DFT results

| Formula | Space group | System | Theory | Remark | Result |
|---|---|---|---|---|---|
| clean W(110) | - | bis(cyclopentadienyl)dimethylhafnium adsorbed on a full inhibitor layer of bis(dimethylamino)dimethylsilane (bound by SiMe2(NMe2)2 → SiC4H12N* + C2H6N*; 1.3 per nm²), less one molecule per cell,, 1.48 nm² cell | optB88-vdW//r2SCAN+rVV10 | not checked against measurements | molecular adsorption energy (negative if bound) -1.52 eV |
| amorphous SiO2 with 4.1 OH per nm² | - | band of the O-H stretch of hydrogen-bonded OH bonded to Si (the 2nd highest in wavenumber of 3 such; one mode per cell) at the reacting site before the step O-H* + O-Hf(C5H5)(NMe2)2* → (O)2Hf(C5H5)(NMe2)* + HNMe2 (earlier: HfCp(NMe2)3 binds at O-H and loses NMe2 as HNMe2), 1.5 nm² cell | DFT-PBEsol | not checked against measurements; one small patch, and a learned potential made the glass; rough, from few k-points | in-plane infrared intensity I_x + I_y per cell 2400 km/mol |
| La3AlC | Pm-3m | r2SCAN structure | PBEsol + Boltzmann transport with a constant mean free path | the same calculation in r2SCAN missed its lab check | ordinary R_H (295 K, B → 0) 1.15 ×10⁻¹⁰ m³/C |
| zinc(II) oxide | - | oxygen self-interstitial, in its lowest form at each charge | DFT-HSE06 | not checked against measurements | lowest principal elastic dipole moment at charge 0 (positive sign: defect expands the lattice) 8.9 eV; P_2 (q = 0), elastic dipole tensor eigenvalue with P_1 ≤ P_2 ≤ P_3 (positive for expansion) 9.1 eV; largest principal value of the elastic dipole tensor in charge state 0 (positive for lattice expansion) 12.4 eV |
| the gas-phase dissociative electron attachment e⁻ + Sn(iPr)(NMe2)2 → Sn(iPr)(NMe2) + NMe2⁻ | - | - | ωB97M-V//ωB97X-D3(BJ) | not checked against measurements | thermodynamic energy threshold E_thr at 0 K 0.64 eV |
| the aqueous reaction HF + H4O6Si4 (SMILES O1[SiH]2O[SiH]3O[SiH]1O[SiH](O2)O3) → H5FO6Si4 (SMILES O[SiH]1O[SiH]2O[SiH](F)O[SiH](O1)O2) | - | undissociated molecules at 1 mol/L in pure water, no explicit solvent | ωB97M-V/SMD//B3LYP-D4 | checked against only a few measurements; the continuum hydrates HF too weakly | change in Gibbs energy on reaction at 25 °C -80.1 kJ mol⁻¹; electronic energy change of the reaction -110.4 kJ mol⁻¹ |
| β-Si3N4 | P63/m | Li on Si's site, charge -3, no free-carrier scattering, 1e20 defects/cm³ | PBEsol (partly with r2SCAN force constants) + T-matrix and Boltzmann transport | the same calculation in r2SCAN missed its lab check on dopants that give free carriers; the defect's scattering is probably a little low; this method makes the pure crystal's conductivity far too high | lattice thermal conductivity perpendicular to the c axis at 300 K 65.1 W/(m·K); κ_L ∥ c at 300 K 121 W/(m·K) |
| Σ49 (9-14)[11-2] symmetric tilt grain boundary in bcc Nb | - | - | r2SCAN + Landauer transport | this method missed its lab check; a lower structure may exist | resistance–area product (RA) 0.787 fΩ m²; average reflection probability R 60.0 %; specific Landauer conductance (per unit area) 0.7624 ×10¹⁵ S/m² |